formula  system  theory  remark  shift in the O K-edge absorption threshold with respect to the same atom without the defect [eV]  defect-induced shift of the same atom's O K-edge absorption centroid [eV]
low-density amorphous structure of InGaZnO4 at 5.53 grams per cubic centimetre  O atom (neighbours Ga at 1.81 Å (which has 4 O), Zn at 1.92 Å (4 O), In at 2.17 Å (4 O); 3.32 Å from the defect) at an O vacancy (charge 0; the missing O was bonded to 2 In and 1 Ga; nearest metals In at 1.5 Å, Ga at 1.7 Å, In at 2.5 Å, Zn at 3.2 Å and In at 3.5 Å)  r²SCAN with half a core hole  such values missed their lab check; a learned potential made the glass  -0.24  -0.21